Hf2ZrN4 in Pnma, no. 62, (201) slab by r2SCAN+rVV10 -> ionization potential 5.2 eV
ZrNbC2 in C2/m, no. 12 by DFT-r2SCAN -> magnetic moment 0.0 μB/atom